Calculated properties

RPBE//rev-vdW-DF2 run on the reaction 5 Ti(CH3)2Cp2(g) + 12 SiHCl3(g) → Ti5Si3(s) + 9 SiCl4(g) + 10 CpH(g) + 5 C2H4(g) + 6 H2(g) (remark: this method missed its lab check, putting depositions too far uphill) finished: E_elec(products) − E_elec(reactants) = 5.40 eV, reaction free energy at 200 °C with each gas at 1 bar = -3.54 eV, reaction free energy at 300 °C with each gas at 1 bar = -5.23 eV, reaction free energy at 400 °C with each gas at 1 bar = -6.89 eV
HSE06 run on Ti-on-Ga substitutional defect near the amorphous HfO2/amorphous InGa3Zn2O8 heterointerface, a-InGa3Zn2O8 side, 0.5 Å from interface 2, site with 4 O nearest neighbors (remark: one site in one model) finished: total spin magnetisation in charge state +1 = 0.00 Bohr magnetons, d_min of the Ti atom (bond to O, q = +1) = 1.765 angstrom, IAO charge on the titanium atom (q = +1) = 1.53 e
finite-field PBEsol run on H/Si(100)-(2×1) at 1 ML coverage (one H on each dimerized Si), those unreacted Si-H bonds that were held in place (7 per cell) around the step Si-H* + SiPh(OMe)3 → Si-SiPh(OMe)2* + MeOH, simulation cell of 1.2 nm² (remark: not checked against measurements; the product may have lower forms; each bond is taken as a local mode) finished: total IR intensity of their stretching modes after the reaction step (electric field normal to the surface) = 70 km/mol
r2SCAN+rVV10//rev-vdW-DF2 run on the reaction cyclo[C(CH3)CH(O)CHCHCH]* → (MeCp)* + O* on Ir(100) (remark: the same calculation in rev-vdW-DF2 missed its lab check) finished: Ea from the adsorbed reactant = 0.77 eV